monoclinic PbTeO4 in No. 15 by r²SCAN+rVV10 → bulk modulus 104 GPa
hexagonal Cs3Lu3HfO8 (cesium lutetium hafnium oxide) in No. 176 by DFT-r2SCAN → magnetic moment 0.0 μ_B/atom
cubic W3CoGa2C (tungsten cobalt gallium carbide) in No. 227, (111) surface plane, ISPIN = 1 by DFT-PBEsol → surface energy per unit area 2.3 J/m2
orthorhombic UTaC2 (uranium tantalum carbide) in No. 62, (011) surface plane by DFT-r2SCAN → WF 2.7 eV
triclinic CuMg30AlTi8N32 in No. 1 by r²SCANh → calculated band gap Eg 1.9 eV
tetragonal Co2Ni3P3 (cobalt nickel phosphide) in No. 119 by DFT-r2SCAN → magnetic moment 0.0 μ_B/atom
orthorhombic Cs2NaGaAs2 (cesium sodium gallium arsenide) in No. 72 by HSE06+D3 → ΔEf -0.7 eV/atom
orthorhombic BaGa2Te4 (barium gallium telluride) in No. 66 by r²SCAN+rVV10 → bulk modulus 25 GPa
trigonal intermetallic Ba4RhPd3 in No. 164, (01-11) surface plane by DFT-r2SCAN → surface energy per unit area 0.6 J/m2
monoclinic SrMgCdP2 (strontium magnesium cadmium phosphide) in No. 14 by DFT-PBEsol → magnetic moment 0.0 μ_B/atom
La3Bi5O8I8 in Cmm2 by r²SCAN+rVV10 → bulk modulus 35 GPa
rhombohedral Ta2Mo3O14 (tantalum molybdenum oxide) in No. 166 by r²SCAN+rVV10 → volume 15 A^3/atom